Calculated properties

transition-state theory on r2SCAN+rVV10 predicts that the reaction O-[C3H7Cl2Si]* + HfCp(NMe2)3 → O-Hf(C5H5)(NMe2)2* + [C3H7Cl2Si]NMe2* (HfCp(NMe2)3 = (cyclopentadienyl)tris(dimethylamido)hafnium) at a full inhibitor layer of trichloro(propyl)silane (bound by Si(nPr)Cl3 + H* → SiC3H7Cl2* + HCl; 2.5 per nm²), less one molecule per cell, on a-HfO2 (6.7 OH/nm²) (1.19 nm² cell, gas at 10 Pa) (remark: not checked against measurements; one patch of a glass that a learned potential made; other bonds change too; with estimated vibrations) has a log10 of the site-normalized net reaction rate in s⁻¹ at 150 °C, with competing channels neglected of -19.5, a log10 of the site-normalized net reaction rate in s⁻¹ at 250 °C, with competing channels neglected of -17.1 and a log10 of the site-normalized net reaction rate in s⁻¹ at 350 °C, with competing channels neglected of -15.5.

GGA-PBEsol gives the zinc-blende phase of Al0.67Sc0.33N in which calcium substitution for 18.8% of the cations is compensated by vacancies on 6.25% of the nitrogen sublattice (stress-free, one quasi-random Al23Sc16Ca9N45 cell) (remark: the same calculation in HSE06 missed its lab check) a calculated band gap (counting any defect levels) of 1.02 eV.